## C5 Hf1 Ta3 W1 [No. 107], (110) surface, film thickness 6.7 Å
HSE06 results
remark: doubtful: it includes the strain energy of another functional's geometry
surface energy γ: 1.54 J m-2

## Hf2 In3 Mg1 [No. 123], (110) surface, film thickness 8.8 Å
PBEsol results
calculated bandgap energy: 0.00 eV